compound; case; theory; remark; electric quadrupole coupling constant C_Q of the O-17 nucleus [MHz]
a-InGaZnO4 cooled at a rate of 270 × 10¹² K/s; "O atom (bonded to 1 In, 1 Ga and 1 Zn; 3.91 Å from the defect) at interstitial H (charge +1; as a hydroxyl; nearest metals Ga at 2.5 Å, In at 2.7 Å, Zn at 3.0 Å, In at 3.2 Å and Ga at 3.6 Å)"; LAK on r2SCAN geometries; "such values missed their lab check; a learned potential made the glass"; 4.26